Within r2SCAN with HSE06 band edges, Mn on C's site in 4H-SiC (on the 2a site with 4 Si neighbours at a mean 1.89 Å, in the growth that favours it most, with chemical potentials relative to the elements of -0.66 eV for Mn and -0.46 eV for C) (remark: an unsure finite-size correction; not checked against measurements) is found to have an E_form at the VBM (q = +3) of 3.09 eV.
Within r2SCAN with HSE06 band edges, Re on Ge's site in GeSi3 [P-4m2] (an ordered alloy, in the growth that favours it most, with chemical potentials relative to the elements of -1.16 eV for Re and 0 eV for Ge) (remark: not checked against measurements) is found to have an E_form at the VBM (q = +1) of 3.92 eV, an E_form at the VBM (q = 0) of 3.90 eV, an E_form at the VBM (q = -1) of 4.23 eV and a formation energy with the Fermi level at midgap of 3.77 eV.
Nickel at an interstitial site (Ni_i) in AlIn3As4 [P-43m, cubic] (atomically ordered alloy, growth limit most favourable to defect formation, nickel chemical potential of -0.38 eV measured from the element) was studied in r2SCAN+rVV10 with HSE06 band edges (remark: a lower state may be missing; not checked against measurements), where its E_form at the VBM (q = +2) equals 1.29 eV, its E_form at the VBM (q = +1) equals 1.26 eV, its E_form at the VBM (q = 0) equals 1.80 eV and its formation energy with the Fermi level at midgap equals 1.78 eV.
Within r2SCAN with HSE06 band edges, chlorine substituting for nitrogen (Cl_N) in zinc-blende BN (under the most favourable growth conditions for the dopant, Δμ_Cl = -1.49 eV and Δμ_N = -2.63 eV relative to the elemental phases) (remark: not converged with the cell's size; not checked against measurements) is found to have an E_form at the VBM (q = +1) of 6.73 eV, an E_form at the VBM (q = 0) of 11.91 eV, an E_form at the VBM (q = -1) of 17.53 eV and an E_form at the VBM (q = -2) of 23.31 eV.